Calculated properties

| Formula | System | Theory | Remark | Result |
|---|---|---|---|---|
| an O vacancy with added Cl near the interface of orthorhombic Hf0.5Zr0.5O2(100) on amorphous Al2O3 | 0.0 Å into the amorphous Al2O3 from interface 1 | TASK | one site in one model; one charge is only metastable; the same calculation in HSE06 missed its lab check | ε(-2/-3) − E_VBM (orthorhombic Hf0.5Zr0.5O2) 5.60 eV |
| an O vacancy near the interface of orthorhombic Hf0.5Zr0.5O2(100) on amorphous SiO2 | 0.7 Å into the orthorhombic Hf0.5Zr0.5O2 from interface 1, at a site bonded to 1 Hf + 1 Zr | HSE | one site in one model; a lower state of another sort isn't counted; this method missed its lab check | ε(+2/+1) − E_VBM (orthorhombic Hf0.5Zr0.5O2) 4.43 eV; (+2/+1) transition level below the conduction band minimum of orthorhombic Hf0.5Zr0.5O2 1.14 eV; +2/+1 trap level above the valence band edge of amorphous SiO2 5.00 eV; (+2/+1) charge transition level below the CBM of amorphous SiO2 2.47 eV |